BLYP predicts that RbTlSc2S4 (P-6m2) (remark: doubtful: it includes the strain energy of another functional's geometry) has an E_form of -1.71 eV/atom.
MACE-MPA-0 (machine-learned potential) gives Cd2Zn2SeTe3 (P3m1) (remark: without LO-TO splitting) an ω_max(Γ) of 181 1/cm.
PBEsol predicts that VMnFeMg (P4/nmm) (remark: doubtful) has a calculated bandgap energy of 0.00 eV.
SevenNet-l3i5 (machine-learned potential) gives Au2MoO4 (Fd-3m) a volume per atom of 15.3 Å³/atom.